DFT results

## Zr<sub>4</sub>RuOs<sub>3</sub>Fe<sub>4</sub>Sn<sub>4</sub> (space group P-43m)
HISS results
mixing energy relative to ZrRuFeSn and ZrOsFeSn in the P-43m structure: -7.404 meV per atom

## Zr<sub>2</sub>RuOsFe<sub>2</sub>Sn<sub>2</sub> (space group P-42m)
HSE06 results
mixing energy relative to ZrRuFeSn and ZrOsFeSn in the P-43m structure: -3.328 meV per atom

## Zr4OsRu3Fe4Sn4 (space group P-43m)
r2SCAN+rVV10 results
mixing energy relative to ZrRuFeSn and ZrOsFeSn in the P-43m structure: 1.821 meV per atom